## gas-phase reaction ZrCl4(PH3) → ZrCl4 + PH3
CCSD(T)//PBE0-D3(BJ) results
remark: not checked against measurements
reaction enthalpy for bond cleavage at 298 K: 39.4 kJ/mol

## gas-phase reaction GeMe4 → GeMe3 + Me
PBE0-D3(BJ) results
reaction enthalpy for bond cleavage at 298 K: 328.8 kJ/mol
reaction entropy at 298 K and 1 bar: 173 J/(mol K)

## gas-phase reaction TaCl2(NH2)3 → TaCl2(NH2)2 + NH2
ωB97M(2)//PBE0-D3(BJ) results
remark: not checked against measurements
reaction enthalpy for bond cleavage at 298 K: 360.1 kJ/mol

## gas-phase reaction MgCp(NHMe) → MgCp + NHMe
CCSD(T)//PBE0-D3(BJ) results
remark: not checked against measurements
reaction enthalpy for bond cleavage at 298 K: 311.1 kJ/mol

## gas-phase reaction Cu(Me-amd)2 → Cu(Me-amd) + Me-amd, Me-amd: N,N'-dimethylacetamidinato
PBE0-D3(BJ) results
remark: not checked against measurements
reaction enthalpy for bond cleavage at 298 K: 278.9 kJ/mol
reaction entropy at 298 K and 1 bar: 170 J/(mol K)

## gas-phase reaction Cu(EtCp)2 → Cu(EtCp) + EtCp
ωB97M(2)//PBE0-D3(BJ) results
remark: not checked against measurements; the functionals disagree widely
reaction enthalpy for bond cleavage at 298 K: 221.8 kJ/mol

## gas-phase reaction CoCp(C2H4)2 → CoCp(C2H4) + C2H4
PBE0-D3(BJ) results
remark: this method missed its lab check
reaction enthalpy for bond cleavage at 298 K: 51.6 kJ/mol
reaction entropy at 298 K and 1 bar: 184 J/(mol K)

## gas-phase reaction InHI2 → InHI + I
ωB97M(2)//PBE0-D3(BJ) results
remark: not checked against measurements
reaction enthalpy for bond cleavage at 298 K: 276.8 kJ/mol

## the gas-phase reaction MgClI → MgCl + I
ωB97M(2)//PBE0-D3(BJ) results
remark: not checked against measurements
reaction enthalpy for bond cleavage at 298 K: 318.4 kJ/mol

## gas-phase reaction Hf(NHtBu)(NMe2)3 → Hf(NMe2)3 + NHtBu
ωB97M(2)//PBE0-D3(BJ) results
remark: not checked against measurements
reaction enthalpy for bond cleavage at 298 K: 431.3 kJ/mol

## gas-phase reaction GaMe3(NCMe) → GaMe3 + MeCN, NCMe: acetonitrile
CCSD(T)//PBE0-D3(BJ) results
reaction enthalpy for bond cleavage at 298 K: 43.0 kJ/mol

## gas-phase reaction Ga(nBu)Cl2 → GaCl2 + nBu
CCSD(T)//PBE0-D3(BJ) results
remark: not checked against measurements
reaction enthalpy for bond cleavage at 298 K: 312.0 kJ/mol

## gas-phase reaction Mg(NEtMe)2 → Mg(NEtMe) + NEtMe
ωB97M(2)//PBE0-D3(BJ) results
remark: not checked against measurements
reaction enthalpy for bond cleavage at 298 K: 284.5 kJ/mol

## the gas-phase reaction Si(OMe)3(OSiH3) → Si(OMe)3 + OSiH3
PBE0-D3(BJ) results
remark: not checked against measurements
reaction enthalpy for bond cleavage at 298 K: 567.2 kJ/mol
reaction entropy at 298 K and 1 bar: 175 J/(mol K)

## gas-phase reaction ScCl2(NEtMe) → ScCl2 + NEtMe
r²SCAN-D4//PBE0-D3(BJ) results
remark: not checked against measurements
reaction enthalpy for bond cleavage at 298 K: 357.3 kJ/mol

## gas-phase reaction Ir(hfac)3 → Ir(hfac)2 + hfac, hfac: hexafluoroacetylacetonato
ωB97M-V//PBE0-D3(BJ) results
remark: not checked against measurements
reaction enthalpy for bond cleavage at 298 K: 336.3 kJ/mol
Gibbs energy change on reaction at 298 K and 1 bar: 263 kJ/mol
Gibbs energy change on reaction at 500 K and 1 bar: 212 kJ/mol
Gibbs energy change on reaction at 700 K and 1 bar: 161 kJ/mol